sodium barium antimonide NaBaSb (P-62m) by the study of doping limits (r2SCAN, against HSE06's band edges) → p-type Fermi-level pinning energy above the valence-band maximum -0.45 eV, n-type pinning energy below the CBM -0.51 eV
BeWSi10C12 (P-42m) by the study of doping limits (r2SCAN, against HSE06's band edges) → p-type Fermi-level pinning energy above the valence-band maximum 1.55 eV, n-type pinning energy below the CBM 1.00 eV, doping limit (lesser of n-type and p-type) 1.00 eV
strontium calcium selenide SrCa3Se4 (R-3m) by the study of doping limits (r2SCAN+rVV10, against HSE06's band edges) → p-type Fermi-level pinning energy above the valence-band maximum -0.58 eV, n-type pinning energy below the CBM -1.21 eV, larger of the n-type and p-type doping limits -0.58 eV
SnSb3S3Br5 (P1) by the study of doping limits (r2SCAN+rVV10, against HSE06's band edges) → p-type Fermi-level pinning energy above the valence-band maximum 0.98 eV, n-type pinning energy below the CBM 1.12 eV, doping limit (lesser of n-type and p-type) 0.98 eV
HfLa2Te4Se (Pnma) by the study of doping limits (r2SCAN+rVV10, against HSE06's band edges) → p-type Fermi-level pinning energy above the valence-band maximum -0.19 eV, n-type pinning energy below the CBM -0.19 eV
cubic BAs (F-43m) by the study of doping limits (r2SCAN, against HSE06's band edges) → p-type Fermi-level pinning energy above the valence-band maximum -0.98 eV, n-type pinning energy below the CBM -0.20 eV
gallium aluminum telluride Ga3AlTe4 (P3m1) by the study of doping limits (r2SCAN+rVV10, against HSE06's band edges) → p-type Fermi-level pinning energy above the valence-band maximum -0.54 eV
AlSi23C23N (Pm) by the study of doping limits (r2SCAN, against HSE06's band edges) → p-type Fermi-level pinning energy above the valence-band maximum 1.06 eV, n-type pinning energy below the CBM 0.70 eV, doping limit (lesser of n-type and p-type) 0.70 eV